Simulation summary

Q: What does PET-MAD-S 1.6 (machine-learned potential) give for In2Ga3AlSb6 (space group No. 156) (-0.5% biaxial strain in the (0001) plane)?
A: The volume per atom is 30.8 Å3/atom.

Task: estimate the MACE-MPA-0 (machine-learned potential) result for SrTi2HfO6 (space group No. 123).
Answer: volume per atom 11.8 Å3/atom

Q: What does LDA give for HfTiB2 (space group No. 11) (-1% biaxial strain in the (001) plane)?
A: The volume per atom is 11.2 Å3/atom.

Q: What does r²SCAN give for TiGe (space group No. 194)?
A: The volume per atom is 21.4 Å3/atom.